Calculations on the band of the C-H stretch of CH bonded to two C and Hf (10 modes per cell) at the reacting site after the step O-H* + HfCp2Cl2 → O-Hf(C5H5)2Cl* + HCl on alpha-cristobalite SiO2 (101) surface carrying 4.9 × 10¹⁴ single silanols/cm² (cell area 1.6 nm²) with r²SCAN+rVV10 (remark: not checked against measurements; the product may have lower forms) yield an infrared intensity per cell for polarization perpendicular to the surface of 14 km/mol.